Simulation summary

HISS run on interstitial O in the near-interface region of the Al2O3/GaN(0001) system, 0.1 Å into the amorphous Al2O3 from interface 2, the N face, (000-1), of GaN against Al2O3, bonded to 3 Al at charge 0, bonded to 3 Al at charge -2 (remark: one site in one model; includes a wider rearrangement of the stack; the defect moves or rebonds away from this site; not converged with the cell's size; its depth differs with its charge; the same calculation in HSE06 missed its lab check) finished: effective correlation energy U (charge -1) = -1.19 eV
hybrid DFT (HSE06) run on a Si vacancy near the interface of SiO2 on Si(111), 0.7 Å into the Si from interface 2, at a site bonded to 1 O + 3 Si (remark: one site in one model; a nearby site is lower; a lower state of another sort isn't counted; the defect moves or rebonds away from this site; not converged with the cell's size; this method missed its lab check) finished: effective correlation energy U (charge +1) = 0.68 eV
HISS run on Ta on Hf's site near the interface of monoclinic HfO2(001) on amorphous SiO2, 1.0 Å into the monoclinic HfO2 from interface 2, at a site bonded to 7 O (remark: one site in one model; the same calculation in HSE06 missed its lab check) finished: effective correlation energy U (charge 0) = 1.06 eV
TASK run on Si vacancy near the SiO2/4H-SiC(11-20) interface, site bonded to 3 C + 1 O, 4H-SiC region, 0.7 Å from interface 1 (remark: one site in one model; not converged with the cell's size; the same calculation in HSE06 missed its lab check) finished: effective correlation energy U (charge -3) = 0.87 eV
TASK run on Hf-site Al near the a-HfO2/a-Al2O3 interface, within a-HfO2, 2.2 Å beyond interface 2, first shell of 6 O (remark: one site in one model; involves a charge at which the stack's own anions bond to each other; not converged with the cell's size; the same calculation in HSE06 missed its lab check) finished: effective correlation energy U (charge 0) = 0.35 eV
HISS run on extra O atom at an interstitial site near the amorphous Al2O3/amorphous InGa3Zn2O8 interface, amorphous InGa3Zn2O8 layer, 0.2 Å away from interface 1, bonded to 1 oxygen when the charge is +2, and to 2 gallium and 2 zinc when it is -2 (remark: one site in one model; the defect moves or rebonds away from this site; its depth differs with its charge; the same calculation in HSE06 missed its lab check) finished: effective correlation energy U (charge -1) = -0.65 eV
TASK run on O-site N near the a-Al2O3/a-InGaZnO4 interface, at a depth of 1.8 Å in amorphous InGaZnO4 from interface 2, with 2 In and 2 Zn nearest neighbors (remark: one site in one model; the same calculation in HSE06 missed its lab check) finished: effective correlation energy U (charge 0) = 0.39 eV
HSE06+D3(BJ) run on W vacancy near the amorphous HfO2/monolayer WSe2 interface, 3.2 Å inside the 1L-WSe2 from interface 2, site with 6 bonds to Se (remark: one site in one model; the carrier is trapped on other atoms nearby; this method missed its lab check) finished: effective correlation energy U (charge 0) = 0.35 eV
HISS run on V_Ga near the interface of pseudomorphic Al0.25Ga0.75N on GaN(0001), 6.2 Å into GaN from interface 1, Ga-polarity (0001) face of GaN touching Al0.25Ga0.75N, 4 bonds to N (remark: one site in one model; a broken-symmetry spin state; the same calculation in HSE06 missed its lab check) finished: effective correlation energy U (charge 0) = 0.39 eV
HISS run on missing N atom near the interface of a Si3N4 film on GaN(1-100), 4.4 Å from interface 2 on the GaN side, site with 4 Ga neighbors (remark: one site in one model; the same calculation in HSE06 missed its lab check) finished: effective correlation energy U (charge 0) = 0.08 eV
hybrid DFT (HSE06) run on interstitial O near the interface of amorphous Al2O3 on amorphous SiO2, 2.0 Å into the amorphous Al2O3 from interface 1, bonded to 3 Al at charge +2, bonded to 4 Al at charge -2 (remark: one site in one model; includes a wider rearrangement of the stack; the defect moves or rebonds away from this site; not converged with the cell's size; an unsure charge correction; this method missed its lab check) finished: effective correlation energy U (charge -1) = -0.96 eV
hybrid DFT (HSE06) run on an As vacancy near the interface of Al2O3 on As-terminated GaAs(001), 6.5 Å into the GaAs from interface 1, the upper As-terminated (001) face of GaAs against Al2O3, at a site bonded to 4 Ga (remark: one site in one model; the defect moves or rebonds away from this site; not converged with the cell's size; this method missed its lab check) finished: effective correlation energy U (charge -1) = 0.44 eV, effective correlation energy U (charge -2) = -0.53 eV